Computed values

* GaAl2B2As5 (space group R3m): DFT (r2SCAN) formation energy -0.2 eV/atom
* La2YScO6 (space group P-6m2): DFT (r2SCAN) volume 20 A^3/atom